First-principles data

Ir2 Nb2 Sb1 Sn1 (#115) / r²SCAN / magnetization M 0.1 Bohr magnetons per atom